CaSc2I6 (P312) by r2SCAN+rVV10 -> formation energy -1.45 eV per atom
rhombohedral Sr₂NI (R3̄m) by DFT (PBE) -> formation energy -1.09 eV per atom
Sc3NiSi3 (Imm2) by DFT (PBE) -> formation energy -0.76 eV per atom
KAuHg (Imma) by r2SCAN meta-GGA -> formation energy -0.29 eV per atom